WPt3Ni in C2/c, No. 15 by HISS => DOS within ~0.2 eV of E_F 0.467 states/eV per atom
Zn5TeS2Se2 in P1, No. 1 by DFT-PBEsol => cell volume per atom 22.0 A^3/atom
Sr3NiAl3Ge2 in P31m, No. 157, neutral Ge-site vacancy, 27-atom cell, chemical potentials of the pure elements by AM05 (remark: doubtful: it includes the strain energy of another functional's geometry) => formation enthalpy 0.88 eV
FeCo2 in P2_1/m, No. 11 by MEAM (force field) => cell volume per atom 11.4 A^3/atom
(11-20) MgPbSSe surface in P-6m2, No. 187, film thickness 5.9 Å by HSE06@PBE => calculated min. direct gap 1.197 eV
(11-20) KScO2 surface in P6_3/mmc, No. 194, film thickness 4.8 Å by DFT-PBEsol => surface energy γ 1.17 J/m²
(010) PtAu5 surface in Cmmm, No. 65, film thickness 17.9 Å by PET-OMat-S (machine-learned potential) => surface energy γ 0.93 J/m²
PtAgF6 in R-3, neutral Ag-on-Pt antisite, 32-atom cell by DFT-HSE06 => DOS within ~0.4 eV of E_F 0.247 states/eV per atom
YRhZn4 in F-43m, No. 216, La on the Y site, 1 in every 4 substituted by DFT (LDA) (remark: doubtful: it includes the strain energy of another functional's geometry) => ΔE_sub 0.99 eV
Ag2GaBS4 in I-4, (100) surface, 11.0 Å film by DFT-r2SCAN => E_vac − E_CBM 4.44 eV
(110) TiRhCoSn surface in F-43m, No. 216, film thickness 8.7 Å by DFT-PBEsol (remark: not the ground state) => WF 4.34 eV
RuPdGa2, (110)-cut slab, about 9 Å thick, with aluminum in place of the outermost gallium by rev-vdW-DF2 => DOS within ~0.2 eV of E_F 0.454 states/eV per atom
(11-20) KMnVF6 surface in P312, No. 149, film thickness 5.5 Å by DFT-HSE06 => largest local magnetic moment (spin contribution) 4.208 μB
In4GaPAs4 in Cm, (010) surface, 4.2 Å film by HISS (remark: doubtful: it includes the strain energy of another functional's geometry) => surface energy γ 0.52 J/m²
(001) LaAuZn2 surface in Cmcm, No. 63, film thickness 13.5 Å by BLYP (remark: doubtful: it includes the strain energy of another functional's geometry) => surface energy γ 0.89 J/m²
Bi2PoSe2 in R3m, No. 160 by rVV10 (remark: doubtful: the gap is so narrow that the bands may be inverted) => electron effective mass m* 0.33 mₑ
SnPt3S8 in P2/m, sheet, 3 layers by DFT (LDA) => ionization potential 6.29 eV
Tl2PbI4 in C2/m, No. 12 by DFT (LDA) (remark: doubtful: it includes the strain energy of another functional's geometry) => E_form -0.87 eV per atom
UPdSn in P63/mmc, (10-10) surface, 17.0 Å film by DFT-r2SCAN => WF 4.68 eV
Hg2Al7InSb8Te2 in Pm, No. 6 by DFT-r2SCAN => theoretical density 5.164 g cm⁻³, avg. NN distance r_NN 2.680 Å, lattice parameter a 7.676 Å, b 4.446 Å, lattice constant c 18.40 Å, interaxial angle β in the conventional cell 97.91 degrees
Sr2AgGeSi2 in Fmmm, C substituting for Si, 1 in 8 by DFT-r2SCAN => DOS within ~0.4 eV of E_F 0.193 states/eV per atom
yavapaiite-type BaZrP2O8, Cl on the O site (site 2 of 3), 1 in every 32 substituted by MS-PBEl => net spin magnetisation per cell 1 μB, largest local magnetic moment (spin contribution) 0.337 μB
Zr2Co2Cu in P4/mbm, No. 127 by DFT-HSE06 => calculated band gap 0.00 eV
Pd2CuSn4 in R-3m, (0001) surface, 9.0 Å film by DFT-PBEsol => WF 4.13 eV